Computed values

hexagonal boron nitride, nearest-neighbor Si_B–N_B pair, at the measured lattice, charge +1, atom: B with 3 N at 1.42 to 1.54 Å, 2.7 Å from the defect
functional: DFT-r2SCAN
ground-state Bader charge of B: 2.21 e
Δq_Bader(B) relative to the pristine bulk: -0.01 e